Q: What does r2SCAN+rVV10 with HSE06 band edges give for 4H SiC(11-20) deposited on Lu2O3(100)?
A: The VBM of the film relative to the substrate is 1.74 eV and the CBM of the film relative to the substrate is -0.836 eV.